compound	symmetry	system	method	mean atomic volume [Å^3/atom]
HfTiZnIn	P4mm	-	PET-OMAD-S (machine-learned potential)	18
MgHg$_{3}$RhNi	C2/m	at 4 GPa	HSE	19
ordered In$_{0.5}$Ga$_{0.5}$S	P3m1	-	PET-OMat-S+D3(BJ) (machine-learned potential)	24
MgAg$_{2}$SiS$_{4}$	I$\bar{4}$	-	HISS	22